Computed values

## KH4C2PO6 [P21]
r2SCAN results
Pugh's ratio B/G: 1.58
longitudinal elastic wave velocity (v$_l$): 4.14 km s⁻¹
transverse speed of sound: 2.42 km s⁻¹
mean sound speed: 2.69 km s⁻¹
Θ$_D$: 360 K
minimum phonon thermal conductivity: 1.0 W m⁻¹ K⁻¹

## Ti2PS2 [R-3m]
r2SCAN+rVV10 results
reflectivity for light of wavelength 450 nm: 37 %
reflectivity for light of wavelength 550 nm: 35 %
reflectivity for light of wavelength 633 nm: 39 %
reflectivity for light of wavelength 650 nm: 39 %